Calculated properties

Si(100)-2×1 with the dangling bond of every dimer atom saturated by one H, etch step (*Si)2(*SiH)Si• + BCl3(g) → (*Si)2(*SiH)SiCl + BCl2(g) (the dangling bond taking Cl from BCl3), A$_{cell}$ = 1.18 nm² by r²SCAN+rVV10 -> Si-Cl distance at the transition state (a bond that the reaction forms) 2.15 Å, scissile Cl–B bond length in the transition structure 2.29 angstrom
amorphous indium-gallium oxide (2:1 In:Ga), In atom (bonded to 4 O; 3.43 Å from the defect) at an O vacancy holding one H (charge -1; as H on metal; the missing O was bonded to 4 In; nearest metals In at 2.0 Å, In at 2.2 Å, In at 2.4 Å, In at 2.6 Å and Ga at 3.4 Å) by DFT-r2SCAN (remark: such values missed their lab check, which had only other elements; a learned potential made the glass; it may ionize in a larger cell; metals trap two of the electrons, and in HSE06 such forms are almost never as stable as charge +1; includes a lasting rearrangement of the glass) -> ¹¹⁵In quadrupolar coupling constant C_Q -121 MHz, EFG tensor asymmetry 0.74
missing O atom with H added, near the boundary of amorphous HfO$_{2}$ on amorphous Al$_{2}$O$_{3}$, at a depth of 0.1 Å in amorphous Al$_{2}$O$_{3}$ from interface 1 by DFT-HSE06 (remark: one site in one model; the passivant doesn't stay bonded at the defect; the defect moves or rebonds away from this site; its depth differs with its charge; this method missed its lab check) -> thermodynamic transition level ε(+3/+1) relative to the valence band maximum of amorphous HfO$_{2}$ 3.72 eV
bare Ge(100) p(2×2) surface with tilted dimers, C atom (bonded to H, 2 C and Mg; C-C 1.37 to 1.45 Å, C-Mg 2.52 Å; one of 2 alike) of intact adsorbed MgCp2, 0.78 nm⁻² coverage by r²SCAN ΔSCF on r²SCAN+rVV10 geometries (remark: not checked against measurements; partly dissociated, with a bond stretched by over 18%; less sure, as electrons probably drifted into a level that the hole pulls down) -> C 1s binding energy shift relative to C bonded to H, 2 C and Mg in gas-phase MgCp2 -0.77 eV, final-state component of the C 1s core-level shift (CLS) vs. C bonded to H, 2 C and Mg in gas-phase magnesocene -1.87 eV
gas-phase dissociative electron attachment e⁻ + BMe2(OCH2CF3) → BMe(OCH2CF3)⁻ + CH3 by CCSD(T)//ωB97X-D3(BJ) (remark: not checked against measurements) -> thermodynamic threshold (T = 0 K) 3.79 eV
orthorhombic Ta$_{3}$N$_{5}$ (tantalum(V) nitride) in Cmcm, #63, B$_\text{N}$ defect, Wyckoff 4c, CN = 4 (Ta), d$_{avg}$ = 2.14 Å by G0W0 from r²SCAN + r²SCAN relaxation energies (remark: a charge may not be stable; not converged with the cell's size; not checked against measurements) -> (4+/5+) CTL above the VBM 1.11 eV
rutile germania, Zn$_\text{Ge}$ defect, total magnetic moment 1 μB for q = -1 and 0 μB for q = -2 by HISS -> offset ΔQ of the potential energy curve minima for charge states -1 and -2 1.00 amu^½ Å, largest shift in atomic position between the relaxed -1 and -2 charge states 0.07 angstrom
(101)-oriented alpha-cristobalite SiO$_{2}$ with 4.9 Q3 Si-OH surface sites per nm², band of the bend of OH bonded to Si (the 2nd highest in wavenumber of 3 such; one mode per cell) at the reacting site before the step Mg-O-H* + HfCl4 → Mg-O-HfCl3* + HCl (earlier: MgCp2 binds at O-H and loses Cp as CpH, then H2O replaces the grafted group's Cp with OH, releasing CpH), 1.6 nm² per periodic cell by rev-vdW-DF2 (remark: not checked against measurements; other bonds also changed, which the equation doesn't show) -> IR intensity per cell with the field normal to the surface 12 km/mol
monoclinic (P21/c) HfO$_{2}$ with Se on 1.56% of the anion sites, fully relaxed Hf$_{32}$O$_{63}$Se supercell by DFT-PBEsol (remark: not checked against measurements) -> energy difference from the polar Pca2_1 phase, E − E(Pca2_1) -64.8 meV per formula unit
wurtzite AlN in P63mc, Hf on Al's site next to Li on Al's site, charge +1, spin 1, about Cs symmetry, nucleus: N with 3 Al at 1.89 to 1.91 Å and 1 Li at 2.14 Å, with the most spin, mean of 2 alike by r²SCAN on HSE06 geometries (remark: in a test radical the isotropic part was over 25% off the all-electron value) -> ¹⁴N isotropic hyperfine coupling constant 20.5 MHz, nitrogen-14 anisotropic hyperfine parameter (A∥ − a)/2 17.0 MHz
alpha-aluminum oxide in R$\bar{3}$c, #167, Ca$_\text{Al}$-C$_\text{O}$ pair, charge -1, spin 1, about C1 symmetry, nucleus: Al with 5 O at 1.86 to 2.01 Å and 1 C at 1.94 Å, 1.94 Å from the atom with the most spin by DD-PBE0 on HSE06 geometries -> ²⁷Al quadrupolar coupling constant -9.73 MHz, net unpaired spin inside the atomic Voronoi polyhedron 0.053 electrons
cubic zirconium nitride, V$_\text{Zr}$-Ag$_\text{Zr}$ pair, in the energetically most favorable arrangement on its migration route by DFT-r2SCAN (remark: a rival form or path lies close; not checked against measurements) -> lowest principal elastic dipole moment (positive sign: defect expands the lattice) -5.9 eV, middle principal value of the elastic dipole tensor P$_{ij}$ (positive = expands the crystal) 0.4 eV, highest principal component of the elastic dipole tensor, P$_{max}$ (positive for expansion of the host) 0.4 eV
gas-phase protolysis Hf(N(CH3)2)3Cp + HCOOH → Hf(N(CH3)2)2(HCOO)Cp + HN(CH3)2 by PW6B95-D3(BJ)//ωB97X-D3(BJ) (remark: the same calculation in ωB97M-V missed its lab check on transition metals' reaction enthalpies) -> H(products) − H(reactants) at 298 K -105.2 kJ/mol
gas-phase protolysis Ti(N(CH3)2)2Cl2 + HCOOH → Ti(N(CH3)2)(HCOO)Cl2 + HN(CH3)2 by r²SCAN-D4//ωB97X-D3(BJ) (remark: the same calculation in ωB97M-V missed its lab check on transition metals' reaction enthalpies) -> H(products) − H(reactants) at 298 K -41.3 kJ/mol
Mg-doped antipolar orthorhombic Pbca Hf$_{0.5}$Zr$_{0.5}$O$_{2}$ with 6.25% Mg on the cation sites and 3.12% charge-compensating O vacancies on the O sites, coherent with the (001) plane of the polar phase at +2% biaxial strain, in its own most stable orientation, one SQS supercell (Hf$_{15}$Zr$_{15}$Mg$_{2}$O$_{62}$) by HSE06 on r²SCAN+rVV10 geometries (remark: not checked against measurements) -> ΔE vs. polar Pca21 film -11.8 meV per formula unit
amorphous Nb2O5, one Kr atom, at one cell's lowest site, centred 2.92 Å from the nearest atom of the undisturbed glass, closest contact Kr to O 3.17 Å, at rest by r²SCAN+rVV10 (remark: a learned potential made the glass; bonds of the glass change) -> highest harmonic vibrational wavenumber of the guest in the rigid glass 80 cm^-1, ω$_{harm}$ of the guest (2nd highest mode, fixed host) 60 cm^-1, 3rd highest harmonic eigenfrequency of the guest with the glass immobilised 50 cm^-1
InGaAs2, recoiling In atom, CuAu-ordered zinc blende structure, bonded to 4 As, 144-atom cell at 0 K, kicked along [0.59 -0.24 1], 47° from pointing at a bonded neighbour, on a line that passes 1.1 Å from the As atom 4.7 Å ahead, one trajectory after a recoil of 13.1 eV by r²SCAN molecular dynamics -> kinetic energy of the primary knock-on atom at 834.42 fs 0.58 eV, kinetic energy of the primary knock-on atom at 1254.42 fs 0.09 eV
bare Ta(110) surface, ordered monolayer of the amine C8H19N (R-NH2 → RNH2*, R = octyl) by r²SCAN+rVV10 on rev-vdW-DF2 geometries (remark: not checked against measurements; a small difference, which magnifies errors) -> reaction energy ΔE$_{r}$ per molecule inserted into the monolayer (from 3.72 to 4.35 molecules/nm², negative if downhill) -1.1 eV, reaction energy ΔE$_{r}$ per molecule inserted into the monolayer (from 4.35 to 5.21 molecules/nm², negative if downhill) -1.2 eV
SiH$_{2}$CH$_{3}$ adsorbed on a MnP-type RhSi(011) slab (axes b < a < c), Si-terminated and precovered with 8.8 Cl per nm², slab cell with a surface area of 1.58 nm² by rev-vdW-DF2 -> smallest bond length between Si of the adsorbate and Rh of the surface 2.46 angstrom, nearest-neighbor distance from adsorbate Si to surface Si 2.84 angstrom, smallest bond length between H of the adsorbate and Rh of the surface 1.67 angstrom, length of the longest C-H bond within the adsorbed species 1.10 angstrom, C–Si bond distance in the adsorbate 1.87 angstrom, length of the longest Si-H bond within the adsorbed species 1.70 angstrom
HiPr-amd adsorbed on Ni/Si-terminated NiSi(010) (axes b < a < c), HiPr-amd: N,N'-diisopropylacetamidine by detailed balance with unit sticking on r²SCAN+rVV10//rev-vdW-DF2 (remark: the same calculation in rev-vdW-DF2 missed its lab check on binding energies) -> log₁₀ of the desorption rate coefficient in s⁻¹ at 200 °C -7.6, log₁₀ of the desorption rate coefficient in s⁻¹ at 300 °C -2.7, log₁₀ of the desorption rate coefficient in s⁻¹ at 400 °C 0.8
a free-standing (111) film of 6 cation layers cut from polar orthorhombic (Pca21) ZrO2, polar axis c, with 1 × (OH⁻ added on the positive face and H⁺ added on the negative face), doped with 1 Ge for Zr per 46 Å² cell, dopants in the outermost cation layer at the polarization's negative face by LDA on r²SCAN+rVV10 geometries (remark: not checked against measurements; includes a lasting rearrangement of the host; sensitive to the arrangement of H) -> doping-induced change in the vacuum level difference (positive polar surface minus negative polar surface) -0.19 eV
4H-silicon carbide, Be$_\text{C}$ defect, 4H host, S = 1/2 center on the quasi-cubic carbon lattice site, net charge +3, near-C1 geometry by DFT-HSE06 -> total spin-up minus spin-down population of the Be atoms 0.10 electrons, total spin-up minus spin-down population of the C atoms 0.27 electrons, total spin-up minus spin-down population of the Si atoms 0.63 electrons
WSi2 in I4/mmm, 0.2 at.% excess W by r²SCAN + dilute-defect thermodynamics (remark: this method missed its lab check on diffusion in compounds; uses lower magnetic states in which it wasn't relaxed; may not be converged with the cell's size) -> E$_{a}$ = E$_{f}$ + E$_{m}$ for diffusion in the ab plane mediated by W antisite-vacancy pairs at 300 °C, effective value 1.24 eV
interstitial H in amorphous In-Ga-Zn-O with an In:Ga:Zn atomic ratio of 5:1:6 by HISS + transition-state theory with r²SCAN prefactors (remark: a learned potential made the glass; the activation energy is too high, to judge by measurements) -> σ$_{Ea}$ of the defect diffusion coefficient over samples, charge +1, 100 to 400 °C 0.14 eV
trigonal W$_{2}$C (ditungsten carbide) in P$\bar{3}$1m, #162, Cr diffusing by the vacancy mechanism, substituting for W, as a complex with a vacant W site by optB86b-vdW on r²SCAN geometries -> m_Cr, lowest-energy state 0.57 μB
cubic GaN (gallium nitride) in F$\bar{4}$3m, #216, under uniaxial tension along [111], all other stress components relaxed by DFT-PBEsol -> true tensile stress σ at ε = 13.8% 33.6 GPa, true tensile stress σ at ε = 15% 33.5 GPa, true tensile stress σ at ε = 15.6% 32.5 GPa, true tensile stress σ at ε = 16.2% 31.6 GPa, true tensile stress σ at ε = 17.5% 28.4 GPa
amorphous multicomponent oxide with In, Ga and Zn cations in a mole ratio of 1:3:6, O atom (bonded to 1 In and 3 Zn; 2.76 Å from the defect) at an O vacancy holding one H (charge -1; as H on metal; the missing O was bonded to 1 Ga and 3 Zn; nearest metals Zn at 1.9 Å, Zn at 2.0 Å, Ga at 2.1 Å, Zn at 2.7 Å and Ga at 2.8 Å) by HSE06 on r²SCAN geometries (remark: such values missed their lab check; a learned potential made the glass; metals trap two of the electrons, and in HSE06 such forms are almost never as stable as charge +1) -> ¹⁷O quadrupole coupling C_Q (eQV_zz/h) -0.99 MHz
aminated m-HfO$_{2}$(001) (3.8 μ-NH$_{2}$ nm⁻², 3.8 μ-OH nm⁻²), intact adsorbed NH3, 0.95 nm⁻² coverage by r²SCAN on r²SCAN+rVV10 geometries (remark: the surface is metastable, as it has a lower form) -> adsorption-induced vacuum level shift ΔE$_{vac}$ (relative to the surface without adsorbate) -0.59 eV
a free-standing (101) film of 8 cation layers cut from polar orthorhombic (Pca21) ZrO2, polar axis c, with 3 × (O replaced by NH) on each face per 37 Å² cell by r²SCAN+rVV10 (remark: not checked against measurements; it may have no barrier to the lower form; only metastable) -> layer-resolved ECoN, cation layer 7 from the positive (P+) polar surface 6.2, layer-resolved ECoN, cation layer 8 from the positive (P+) polar surface 5.1
clean Cu(111) surface, I atom (bonded to H, and to Cu of the surface) of intact adsorbed HI, 1.14 nm⁻² coverage by RPBE ΔSCF on r²SCAN+rVV10 geometries (remark: not checked against measurements; at best metastable, as a reacted form is lower) -> BE(I 3d5/2) + Φ(adsorbate-free surface) − BE(I 3d5/2, I bonded to H in HI gas) -2.19 eV
fragmentation Ta(CH$_{3}$O)$_{4}$(NH$_{2}$)(a) → Ta(CH$_{3}$O)$_{3}$(NH$_{2}$)(a) + CH$_{3}$O(a) on (10$\bar{1}$1)-oriented ε-TaN with nitrogen termination by harmonic transition-state theory on RPBE//rev-vdW-DF2 (remark: a bond is so stretched that an adsorbate may be little more than its pieces) -> 200 °C forward rate constant, log10(k/s⁻¹) 13.0, 300 °C forward rate constant, log10(k/s⁻¹) 13.1, 400 °C forward rate constant, log10(k/s⁻¹) 13.1
cubic GaP (gallium phosphide) in F$\bar{4}$3m, #216, P-site Si in the core of the 90° P-core Shockley partial, Burgers vector 1/6⟨112⟩, line along ⟨110⟩, glide plane (111), core structure: glide set, with the double-period reconstruction, one defect per 15.4 Å of line by DFT-r2SCAN (remark: this method missed its lab check in Si; includes the potential of a charged line, which depends on the cell) -> binding energy to the dislocation in charge state -1 (positive = attractive) 1.22 eV